DFT results

At the HSE06 on r2SCAN geometries level, an In atom (bonded to 5 O; 3.34 Å from the defect) at an O vacancy holding two H (charge 0; as two H on metals; the missing O was bonded to 2 In and 1 Ga; nearest metals Ga at 1.9 Å, In at 2.3 Å, In at 2.3 Å, In at 3.5 Å and Zn at 4.0 Å) in low-density a-InGaZnO4 (ρ = 4.75 g/cm³) (remark: such values missed their lab check, which had only other elements; a learned potential made the glass) shows a C_Q(¹¹⁵In) of 380 MHz.